Simulation summary

ZrPd3/GaAs(001) Schottky junction by r2SCAN with HSE06 band edges (remark: this method failed its lab check) → Ec − EF at the interface 0.71 eV, EF − Ev at the interface 0.52 eV
monolayer Sb2Te3 on Ti(0001) by r2SCAN+rVV10 with HSE06 band edges (remark: the sheet didn't stay whole; this method failed a lab check: a barrier's change between two contacts, against spectra) → Ec − EF at the interface -0.132 eV, EF − Ev at the interface 0.866 eV
TiGa3/SiGe(001) Schottky junction by r2SCAN with HSE06 band edges (remark: this method failed its lab check) → Ec − EF at the interface 0.50 eV, EF − Ev at the interface 0.53 eV
Ag on GaN(10-10) by r2SCAN with HSE06 band edges (remark: this method failed its lab check) → Ec − EF at the interface 1.26 eV, EF − Ev at the interface 1.89 eV; vs experimental value: Ag on GaN: Schottky barrier for electrons 0.95 eV ((01-10) face, UHV-cleaved surface, secondary electron threshold)
Pm-3m HfRu(110) on P42/mnm MgF2(110) by r2SCAN+rVV10 with HSE06 band edges (remark: this method failed a lab check: a barrier's change between two metals on one substrate) → Ec − EF at the interface 2.94 eV, EF − Ev at the interface 6.69 eV
BaTiO3(100) [P4mm] contacted by Fe(100) [Im-3m] by r2SCAN+rVV10 with HSE06 band edges (remark: this method failed a lab check: a barrier's change between two metals on one substrate) → Ec − EF at the interface 0.82 eV, EF − Ev at the interface 2.46 eV
TiS3(001) [P2_1/m] contacted by SrHg(110) [Pm-3m] by r2SCAN+rVV10 with HSE06 band edges (remark: this method failed a lab check: a barrier's change between two metals on one substrate) → Ec − EF at the interface 0.34 eV, EF − Ev at the interface 0.74 eV
Pb2O3(10-2) [P2_1/c] contacted by TaO2(110) [P4_2/mnm] by r2SCAN+rVV10 with HSE06 band edges (remark: this method failed a lab check: a barrier's change between two metals on one substrate) → Ec − EF at the interface 1.15 eV, EF − Ev at the interface 0.84 eV
O as an interstitial at the interface of C49-TiSi2(021) on Si(110), 1.19×10¹⁴ per cm² by r²SCAN (remark: another sort of site lies lower; an idealized interface; this method failed its lab check) → electron SBH 0.37 eV, hole Schottky barrier height 0.41 eV
Rh(111)/SrO-terminated cubic perovskite-type SrTiO3(001) stack by r2SCAN+rVV10 with HSE06 band edges → Ec − EF at the interface 1.38 eV
Li2Te(111) [Fm-3m] contacted by FeCo(110) [Pm-3m] by r2SCAN+rVV10 with HSE06 band edges (remark: this method failed a lab check: a barrier's change between two metals on one substrate) → Ec − EF at the interface 0.97 eV, EF − Ev at the interface 1.95 eV
interface between a-AlN and InGaAs2 by r2SCAN with hybrid band edges (remark: a learned potential made the glass; this method failed its lab check) → electron barrier from InGaAs2 into AlN 1.973 eV, hole barrier from InGaAs2 into AlN 1.145 eV
CoSi/Si(110) Schottky junction, with Li segregation by r2SCAN with HSE06 band edges (remark: this method failed its lab check) → Ec − EF at the interface 0.39 eV, EF − Ev at the interface 0.73 eV
Ni3Sb/c-BN(110) Schottky junction by r2SCAN with HSE06 band edges (remark: this method failed its lab check) → Ec − EF at the interface 2.73 eV, EF − Ev at the interface 3.05 eV
VGe2/6H-SiC(000-1) Schottky junction by r2SCAN with HSE06 band edges (remark: this method failed its lab check) → Ec − EF at the interface 1.69 eV, EF − Ev at the interface 1.22 eV
Ta5B6/BP(001) Schottky junction by r2SCAN with HSE06 band edges (remark: this method failed its lab check) → Ec − EF at the interface 1.36 eV, EF − Ev at the interface 0.59 eV